Compound & System & Theory & Remark & Shortest Ir-Ir distance within the cluster [Å] & Shortest distance to a surface N atom [Å] & Net Bader charge on the cluster [e] & Net Hirshfeld spin moment on the cluster [μB] & Adhesion energy against the free cluster frozen in this shape (positive if bound) [eV] \\
\hline
4-atom Ir cluster on the β-Si3N4(10-10) surface with NH2 and NH groups at 4.5 and 4.5 per nm², respectively & lowest-energy flat-lying configuration & r2SCAN+rVV10 & a lower flat form between the capping groups may have been missed & 2.41 & 2.21 & -0.39 & 3.9 & 5.36 \\